Computed values

Crystal, Space group, Case, measured, Functional, Remark, Result
Mo2V2S7Se, P3m1, "Sc substituting for Mo (site 1 of 2), 1 in 6", -, r²SCAN+D3(BJ), doubtful: it includes the strain energy of another functional's geometry, substitution energy 0.02 eV
MgC2, No. 136, "substitutional gold on the magnesium site, doped with 6.25% gold", -, BEEF-vdW, -, net spin moment of the cell 0.999 μB; largest spin moment on one atom 0.414 μB
Sr2Au3Ga, No. 25, "neutral antisite gold on the gallium sublattice, 24 atoms per supercell, pure elements as reference", -, rev-vdW-DF2, doubtful: it includes the strain energy of another functional's geometry, formation energy -0.08 eV
WC-type NbN, P-6m2, "Cr substituting for Nb, 1 in 18", -, PBEsol+DMFT, -, largest lasting moment of a d shell in the paramagnet 0.685 μB; largest instantaneous moment of a d shell 1.950 μB
beta-PbO2, -, "substitutional aluminum on the lead site, on 1 of 8 sublattice sites", -, PET-OMat-S (machine-learned potential), -, substitution energy -3.19 eV
In5Te2SeS2, R-3m, "(11-20) surface, 6.2 Å film", -, r²SCAN+SOC, doubtful: it includes the strain energy of another functional's geometry, surface energy 0.26 J/m²
ordered Ge0.2Si0.8, No. 141, -, "Ge0.2Si0.8 (alloy, amorphous): optical gap = 1.62 eV (film, hydrogenated (a-Si1-xGex:H), glow discharge)", GGA-PBEsol, -, calculated widest gap near the Fermi level 0.356 eV; calculated gap between filled and empty levels 0.356 eV
Ba5Sr2Au2, P-3m1, "(11-20) surface, 6.7 Å film", -, GGA-PBEsol, -, surface energy 0.44 J/m²